Computed values

With r²SCAN+rVV10, we obtain for AsH<sub>3</sub> adsorbate on the clean (110) surface of tantalum (coverage 0.81 per nm², reacted: split into As (on Ta) and 3 × H (on Ta), 3 As-H bonds opened) a Σq_Bader over the original adsorbate atoms of -2.81 e and a ΔΦ of 0.00 eV.